Simulation summary

Formula & Symmetry & System & Theory & Result \\
\hline
W3MoGe2Si6 & C2/m & neutral W-on-Ge antisite, 36-atom cell & HSE06 & density of states N(E) averaged over approximately E$_F$ ± 0.4 eV 0.198 states/eV per atom \\
Sr$_2$CoO$_2$Cl$_2$ & I4/mmm & Fe incorporated on the Co sublattice, 1 in 5 & WC & density of states N(E) averaged over approximately E$_F$ ± 0.4 eV 0.408 states/eV per atom; spin polarization P close to the Fermi level -80.32 %; total magnetic moment per cell 13.38 μ_B; largest local magnetic moment (spin contribution) 3.337 μ_B \\